PW6B95-D3(BJ)//ωB97X-D3(BJ) gives the gas-phase silylation ScCp2Cl + Si2H6 → Sc(SiH3)Cp2 + SiH3Cl (remark: not checked against measurements; the saddle lies below the separated products) an activation enthalpy at 298 K (from separated reactants, singlet path) of 81.0 kJ/mol.
ωB97M-V//ωB97X-D3(BJ) gives the Si(CH3)3 + CH4 abstraction channel of the gas-phase SiH(CH3)3 + CH3 reaction (remark: this method missed its lab check on activation energies) an activation enthalpy at 298 K (from separated reactants, doublet path) of 37.6 kJ/mol.
PW6B95-D3(BJ)//ωB97X-D3(BJ) predicts that the vapor-phase oxidative addition (OA) step Ir(CH2CHCH2)(CO)3 + HI → IrH(CH2CHCH2)I(CO)3 (remark: the same calculation in ωB97M-V missed its lab check on activation energies; part of the path wasn't followed, so the barrier may be higher) has an activation enthalpy at 298 K (from separated reactants, singlet path) of 36.2 kJ/mol.
PBE0-D3(BJ)//ωB97X-D3(BJ) gives vapor-phase GeH2 insertion into a bond of SiHCl3 producing GeH2ClSiHCl2 (remark: the same calculation in ωB97M-V missed its lab check on activation energies) an activation enthalpy at 298 K (from separated reactants, singlet path) of -9.3 kJ/mol.
PW6B95-D3(BJ)//ωB97X-D3(BJ) predicts that the protolytic elimination of CH4 from Pt(CH3)2(CO)2 + HCOOH to form Pt(HCOO)(CH3)(CO)2 in the gas phase (remark: the same calculation in ωB97M-V missed its lab check on activation energies) has an activation enthalpy at 298 K (from separated reactants, singlet path) of 108.9 kJ/mol.
CCSD(T)//ωB97X-D3(BJ) predicts that the protolytic elimination of CH3OH from SiF(OCH3)3 + HF to form SiF2(OCH3)2 in the gas phase (remark: the same calculation in ωB97M-V missed its lab check on activation energies) has an activation enthalpy at 298 K (from separated reactants, singlet path) of 55.2 kJ/mol.
ωB97M-V//ωB97X-D3(BJ) predicts that the gas-phase protolysis TaCl5 + PH3 → Ta(PH2)Cl4 + HCl (remark: this method missed its lab check on activation energies) has an activation enthalpy at 298 K (from separated reactants, singlet path) of 92.5 kJ/mol.
CCSD(T)//ωB97X-D3(BJ) gives the BBr2 + GeH3Br abstraction channel of the gas-phase BBr3 + GeH3 reaction (remark: the same calculation in ωB97M-V missed its lab check on activation energies; its basis overbinds saddles with such heavy atoms, so the barrier is probably too low) an activation enthalpy at 298 K (from separated reactants, doublet path) of 63.8 kJ/mol.